According to DFT (r2SCAN), polar o-Hf0.5Zr0.5O2 with 12.5% of the cations replaced by Tm and 3.12% of the O sites left vacant as compensation (cell relaxed to zero stress, single Hf14Zr14Tm4O62 SQS, all units switched together through Pbcm, oxygen penetrating the cation planes) (remark: not checked against measurements) has a switching barrier Eb of 176.8 meV per formula unit, an energy difference between the reversed and initial states at fixed dopant positions of 19.9 meV per formula unit and a Ps = ΔP/2 along the c axis of 70.8 μC/cm².

At the DFT-LDA level, polar orthorhombic (Pca21) Hf0.75Zr0.25O2 with Gd on 6.25% of the cation sites and compensating vacancies on 1.56% of the O sites (stress-free, one quasi-random Hf23Zr7Gd2O63 cell, uniform polarization reversal with oxygen crossing the cation planes, through Pbcm) (remark: not checked against measurements) shows a switching barrier Eb of 150.1 meV per formula unit, an energy difference between the reversed and initial states at fixed dopant positions of 2.3 meV per formula unit and a Ps = ΔP/2 along the c axis of 66.4 μC/cm².

At the DFT (PBEsol) level, polar o-HfO2 with 12.5% of the cations replaced by Sc and 3.12% of the O sites left vacant as compensation ((001) film, 0% biaxial strain, Hf28Sc4O62 SQS cell, homogeneous polarization switching via the tetragonal phase) (remark: not checked against measurements; the tetragonal structure is distorted) shows a switching barrier Eb of 56.8 meV per formula unit, an energy difference between the reversed and initial states at fixed dopant positions of 23.6 meV per formula unit and a Ps = ΔP/2 along the c axis of 43.6 μC/cm².

At the DFT (r2SCAN) level, polar o-ZrO2 with 6.25% of the cations replaced by Lu and 1.56% of the O sites left vacant as compensation ((001) film, -2% biaxial strain, Zr30Lu2O63 SQS cell, homogeneous polarization switching via the tetragonal phase) (remark: not checked against measurements) shows a switching barrier Eb of 31.5 meV per formula unit, an energy difference between the reversed and initial states at fixed dopant positions of 10.3 meV per formula unit and a Ps = ΔP/2 along the c axis of 53.4 μC/cm².

According to DFT-LDA, polar o-ZrO2 with 12.5% of the cations replaced by Y and 3.12% of the O sites left vacant as compensation ((001) film, in-plane biaxial strain +2%, a single quasi-random Zr28Y4O62 configuration, best (lowest) unconstrained path found for reversing P in 32 f.u.) (remark: not checked against measurements; a more distorted form of the stress-free polar phase is lower) has a switching barrier Eb of 19.7 meV per formula unit.

At the r2SCAN+rVV10 level, polar orthorhombic (Pca21) HfO2 with Gd on 6.25% of the cation sites and compensating vacancies on 1.56% of the O sites ((111) film at -3% biaxial strain, one quasi-random Hf30Gd2O63 cell, uniform polarization reversal with oxygen crossing the cation planes, through Pbcm) (remark: not checked against measurements) shows a switching barrier Eb of 135.3 meV per formula unit, an energy difference between the reversed and initial states at fixed dopant positions of 11.4 meV per formula unit, a Ps = ΔP/2 along the c axis of 65.1 μC/cm² and a Ps (⊥ film plane) of 39.3 μC/cm².

At the HSE06 on r2SCAN+rVV10 geometries level, wurtzite ZnO with Sn on 4.17% of the cation sites and compensating vacancies on 4.17% of the cation sites (stress-free, one quasi-random Zn44Sn2O48 cell, lowest unconstrained path found for polarization reversal in 48 formula units) (remark: not checked against measurements) shows a switching barrier Eb of 39.8 meV per formula unit.

At the HSE06 on r2SCAN+rVV10 geometries level, polar o-Hf0.5Zr0.5O2 with 3.12% of the cations replaced by Ba and 1.56% of the O sites left vacant as compensation ((111) film, in-plane biaxial strain -3%, a single quasi-random Zr16Hf15BaO63 configuration, best (lowest) unconstrained path found for reversing P in 32 f.u.) (remark: not checked against measurements) shows a switching barrier Eb of 23.9 meV per formula unit.

According to DFT-LDA, HfO2 (polar orthorhombic, No. 29) doped with Sr and Mo on 3.12% and 3.12% of the cation sites respectively (cell relaxed to zero stress, single Hf30SrMoO64 SQS, all units switched together through Pbcm, oxygen penetrating the cation planes) (remark: not checked against measurements) has a switching barrier Eb of 151.2 meV per formula unit, an energy difference between the reversed and initial states at fixed dopant positions of 0.9 meV per formula unit and a Ps = ΔP/2 along the c axis of 67.4 μC/cm².

At the r2SCAN+rVV10 level, wurtzite-type GaN with magnesium substituted on 8.33% and hafnium on 8.33% of the cation sites (Ga40Mg4Hf4N48 SQS (one configuration), (0001) film strained biaxially by 0%, homogeneous +P to -P or reverse switching through the layered hexagonal structure) (remark: not checked against measurements) shows a switching barrier Eb of 439.3 meV per formula unit, an energy difference between the reversed and initial states at fixed dopant positions of 3.3 meV per formula unit and a Ps = ΔP/2 along the c axis of 126.7 μC/cm².